Simulation summary

With HSE06, we obtain for Ti₂BN (001) (space group Cmcm) (7.5 Å film) a N(E) within ~0.2 eV of EF of 0.438 states/eV per atom.
Calculations on pentacopper silicide (Cu₅Si) (space group P6̄2m) with r2SCAN yield a N(E) within ~0.2 eV of EF of 0.307 states/eV per atom.